First-principles data

We ran r2SCAN meta-GGA on Hf2Ta4B13 in Cmmm (no spin) and found that its volume is 9.3 Å³/atom.
When Na2Ga2Se3 in C2/m, #12 is calculated with r2SCAN meta-GGA, the volume is 24.2 Å³/atom.